{"formula": "hexagonal AsHfPTi", "sg": "P-6m2", "case": "substitutional scandium on the hafnium site, sublattice concentration 1/8", "xc": "optB88-vdW", "remark": "doubtful: it includes the strain energy of another functional's geometry", "energy of substitution [eV]": -0.6}
{"formula": "β-strontium orthosilicate", "case": "substitutional cadmium on the silicon site, sublattice concentration 1/4", "xc": "PBEsol", "remark": "doubtful: two programs disagree under PBEsol", "energy of substitution [eV]": 10.6}
{"formula": "hexagonal Hf2InN (hafnium indium nitride)", "sg": "P6_3/mmc", "case": "substitutional zirconium on the hafnium site, sublattice concentration 1/16", "xc": "vdW-DF2", "remark": "doubtful: it includes the strain energy of another functional's geometry", "energy of substitution [eV]": -0.2}
{"formula": "tetragonal ScFe4P2 (scandium iron phosphide)", "sg": "P4_2/mnm", "case": "substitutional copper on the iron site, sublattice concentration 1/16", "xc": "PBEsol", "energy of substitution [eV]": 0.8}
{"formula": "Sr2Pt6BSb", "sg": "R-3m", "case": "C substituting for B, 1 in 4", "xc": "LDA", "remark": "doubtful: it includes the strain energy of another functional's geometry", "energy of substitution [eV]": 1.8}
{"formula": "orthorhombic Cu3S4Sb", "sg": "Pmn2_1", "case": "substitutional tellurium on the sulfur site (site 3 of 3), sublattice concentration 1/16", "xc": "r2SCAN", "energy of substitution [eV]": 0.8}
{"formula": "monoclinic MgCd2ZnO4 (magnesium cadmium zinc oxide)", "sg": "Cm", "case": "substitutional lanthanum on the magnesium site (site 1 of 2), sublattice concentration 1/4", "xc": "rMS-RPBEl", "remark": "doubtful: it includes the strain energy of another functional's geometry", "energy of substitution [eV]": -1.8}
{"formula": "IrIn8O8", "sg": "I4/mmm", "case": "Cd substituting for In (site 2 of 2), 1 in 16", "xc": "MACE-MPA-0 (machine-learned potential)", "energy of substitution [eV]": 1.0}
{"formula": "trigonal CN2TiZr2", "sg": "P3m1", "case": "substitutional hafnium on the zirconium site (next to 3 C and 3 N), sublattice concentration 1/8", "xc": "r2SCAN", "energy of substitution [eV]": -0.2}
{"formula": "triclinic Cd5SSeTe3", "sg": "P1", "case": "substitutional indium on the cadmium site (next to 1 S, 2 Se and 1 Te), sublattice concentration 1/15", "xc": "optPBE-vdW", "remark": "doubtful: it includes the strain energy of another functional's geometry", "energy of substitution [eV]": 0.7}
{"formula": "orthorhombic molybdenum triiodide", "sg": "Pmmn", "case": "substitutional tellurium on the iodine site (site 2 of 4), sublattice concentration 1/24", "xc": "r²SCAN+rVV10", "remark": "doubtful: the cell may not be fully relaxed", "energy of substitution [eV]": 1.3}
{"formula": "monoclinic Se3Sn2Te", "sg": "Pm", "case": "substitutional antimony on the tin site (next to 5 Se and 1 Te), sublattice concentration 1/8", "xc": "MACE-MPA-0+D3(BJ) (machine-learned potential)", "energy of substitution [eV]": 0.5}
{"formula": "cubic Cu7Ge (copper germanide)", "sg": "Fm-3m", "case": "substitutional antimony on the germanium site, sublattice concentration 1/4", "xc": "MS1", "remark": "doubtful: it includes the strain energy of another functional's geometry", "energy of substitution [eV]": 0.6}
{"formula": "tetragonal Sc-Ni-Cu compound ScNi2Cu4", "sg": "I4/mmm", "case": "substitutional tantalum on the scandium site, sublattice concentration 1/4", "xc": "PBEsol", "energy of substitution [eV]": 1.8}
{"formula": "tetragonal SSe4Zn5", "sg": "I-4", "case": "substitutional iodine on the selenium site, sublattice concentration 1/16", "xc": "HSE06", "remark": "doubtful: it includes the strain energy of another functional's geometry", "energy of substitution [eV]": 2.5}
{"formula": "pyrite-type palladium diselenide", "case": "substitutional lead on the palladium site, sublattice concentration 1/8", "xc": "PET-OMAD-S (machine-learned potential)", "energy of substitution [eV]": 0.9}